Computed values

trigonal TiMo2S2Se4 [P3m1], at p = 0.5 GPa; rVV10; V/N: 20.3 Å³ per atom
GaGeSb [P-3m1]; PBEsol; V/N: 26.9 Å³ per atom